Q: What does r²SCAN+rVV10 give for La6Bi3TeSe2 (C2/m)?
A: The states at the Fermi level per eV per atom of its element (Se 4p) is 0.044.

Task: estimate the r²SCAN+U result for La2NiRuO6 (R-3).
Answer: nearest neighbours (Ru–O) 2.00 Å, nearest neighbours (Ni–O) 2.05 Å and nearest neighbours (La–O) 2.39 Å

Q: What does HSE06 give for NaBaScCl6 (P-31c)?
A: The calculated band gap is 5.72 eV.

Task: estimate the r²SCAN result for PdCm4O7 (P-1).
Answer: mean Bader charge (Pd) 0.72 e, mean Bader charge (Cm) 2.08 e and mean Bader charge (O) -1.29 e

Task: estimate the r²SCAN+U result for monoclinic potassium thallium vanadium fluoride KTl$_{2}$VF$_{6}$ (P2$_{1}$/c).
Answer: volume 17.6 Å³/atom

Q: What does r²SCAN+rVV10 give for RbSrCl3 (Pnma)?
A: The elastic constant (C44) is 6.0 GPa, the elastic constant (C55) is 12.4 GPa and the elastic constant (C66) is 9.4 GPa.

Task: estimate the r²SCAN result for CaPd (Cmcm).
Answer: reflectance (450 nm) 45 %, reflectance (550 nm) 50 %, reflectance (633 nm) 58 % and reflectance (650 nm) 60 %

Task: estimate the r²SCAN result for monoclinic silver ruthenium fluoride AgRuF$_{7}$ (P2$_{1}$/c).
Answer: field gradient Vzz (Ag) -15.1 ×10²¹ V/m², field gradient's asymmetry (Ag) 0.17, field gradient Vzz (Ru) -3.82 ×10²¹ V/m², field gradient's asymmetry (Ru) 0.24, quadrupole coupling size (Ru) 42.5 MHz and highest NQR line (Ru) 12.6 MHz

Task: estimate the r²SCAN result for La3Cu2Au4 (C2/m).
Answer: width of hyperbolic range 0.00 eV and mean interband ε2 from 800 to 2500 nm 40

Task: estimate the HSE06 result for Y2OTe2 (C2/m).
Answer: calculated band gap 0.79 eV

Q: What does r²SCAN give for tetragonal strontium magnesium rhodium antimonide Sr$_{2}$MgRh$_{4}$Sb$_{3}$ (P-4m2)?
A: The permittivity at 633 nm (ε1) is -1.1 and the permittivity at 633 nm (ε2) is 16.

Q: What does r²SCAN shifted to the HSE06 gap give for Lu2Cu(SO4)2(TeO3)2 (P-1)?
A: The onset of direct absorption at 1 per μm is 4.71 eV, the calculated onset above band gap is 0.32 eV, the onset of direct absorption at 10 per μm is 6.34 eV, the direct absorption at 589 nm is 0.00 per μm and the efficiency of an ideal solar cell 0.5 μm thick by direct absorption is 0.0 %.